formula	symmetry	system	functional	remark	result
antiperovskite La3InO	Pm-3m	-	r2SCAN+rVV10	-	CIELAB b* -2
TiFeNiRh	Pmmm	-	r2SCAN + SOC	-	Fe orbital moment for magnetization along the a axis 0.061 μ_B; Ni orbital moment for magnetization along the a axis 0.022 μ_B; Rh orbital moment for magnetization along the a axis 0.020 μ_B; orbital moment μ_L of Fe for b-axis magnetisation 0.056 μ_B
CsF₈Re	P4/nmm	p-type conduction	HSE06 + SOC	The holes are so heavy that they may hop rather than move in bands, which the calculation assumes	thermoelectric power (TEP) at 900 K with doping of 1e+18 per cubic centimetre 852 μV K⁻¹; thermoelectric power (TEP) at 900 K with doping of 1e+19 per cubic centimetre 654 μV K⁻¹; thermoelectric power (TEP) at 900 K with doping of 1e+20 per cubic centimetre 455 μV K⁻¹; thermoelectric power (TEP) at 900 K with doping of 1e+21 per cubic centimetre 253 μV K⁻¹
Cu2WSe4	I-42m	-	r2SCAN+rVV10 and r2SCAN	-	polaron effective mass m_p* (holes) 0.98 m_e